{"compound": "rhodium aluminide", "space_group": "Pm-3m", "system": "Ti_Rh center", "method": "RPBE", "remark": "it's magnetic in only some functionals", "m_loc(Ti defect), sign relative to the total moment of the cell [μ_B]": 0.99}